DFT results

Task: estimate the r²SCAN+rVV10 result for monoclinic BaAgAuGeSe₄ in C2.
Answer: energy offset between the first and second valence bands 1.51 eV

Q: What does DFT-r2SCAN give for RbLi3(NO3)4 in R32?
A: The energy offset between the first and second valence bands is 0.44 eV.

Q: What does DFT-r2SCAN give for orthorhombic YMoN₃ in Pmc2₁?
A: The energy offset between the first and second valence bands is 0.77 eV.

Q: What does r²SCAN+rVV10 give for KPaP2 in R-3m?
A: The energy offset between the first and second valence bands is 0.19 eV.

Task: estimate the r²SCAN+rVV10 result for monoclinic CsRbNa₂Cl₄ in P2/m.
Answer: energy offset between the first and second valence bands 0.05 eV

Q: What does DFT-r2SCAN give for Na2LiBO3 in C2?
A: The energy offset between the first and second valence bands is 0.04 eV.

Task: estimate the DFT-r2SCAN result for Li2BaGeSe2S2 in C2.
Answer: energy offset between the first and second valence bands 0.45 eV

Task: estimate the r²SCAN+rVV10 result for orthorhombic LiAgSnBr₄ in Imma.
Answer: energy offset between the first and second valence bands 0.00 eV

Q: What does r²SCAN+rVV10 give for monoclinic CsCu₂IBrCl in P2₁/m?
A: The energy offset between the first and second valence bands is 0.15 eV.

Task: estimate the DFT-r2SCAN result for orthorhombic Na₂AgAsO₄ in Pmn2₁.
Answer: energy offset between the first and second valence bands 0.00 eV

Task: estimate the r²SCAN+rVV10 result for orthorhombic CsIn₂Sn₂Cl₇ in Imm2.
Answer: energy offset between the first and second valence bands 0.27 eV

Task: estimate the DFT-r2SCAN result for RaUSi2O8 in Cmcm.
Answer: energy offset between the first and second valence bands 0.00 eV

Q: What does DFT-r2SCAN give for monoclinic LiCaGaN₂ in P2₁/c?
A: The energy offset between the first and second valence bands is 0.00 eV.

Q: What does r²SCAN+rVV10 give for orthorhombic CdZn₄Te₄S in Imm2?
A: The energy offset between the first and second valence bands is 0.08 eV.

Task: estimate the r²SCAN+rVV10 result for orthorhombic Ca₂ZnSb₂ in Cmc2₁.
Answer: energy offset between the first and second valence bands 0.05 eV

Task: estimate the r²SCAN+rVV10 result for monoclinic Cs₂TeSe₄ in C2/m.
Answer: energy offset between the first and second valence bands 0.27 eV

Task: estimate the DFT-r2SCAN result for Cs2RbZrOF5 in I4mm.
Answer: energy offset between the first and second valence bands 0.00 eV

Q: What does DFT-r2SCAN give for Na4Ca2TiP4 in Cc?
A: The energy offset between the first and second valence bands is 0.00 eV.

Q: What does DFT-r2SCAN give for Li2SeO4 in R-3?
A: The energy offset between the first and second valence bands is 0.00 eV.

Task: estimate the DFT-r2SCAN result for tetragonal K₇Au₃O₂ in I4/mmm.
Answer: energy offset between the first and second valence bands 0.00 eV

Task: estimate the DFT-r2SCAN result for orthorhombic ScNbPd₂Sn₂ in Pmn2₁.
Answer: energy offset between the first and second valence bands 0.00 eV

Task: estimate the DFT-r2SCAN result for YVPt2Sn2 in Pmn21.
Answer: energy offset between the first and second valence bands 0.02 eV

Q: What does DFT-r2SCAN give for hexagonal AgScO₂ in P6₃/mmc?
A: The energy offset between the first and second valence bands is 0.00 eV.

Q: What does DFT-r2SCAN give for monoclinic CeVO₄F in C2/m?
A: The energy offset between the first and second valence bands is 0.22 eV.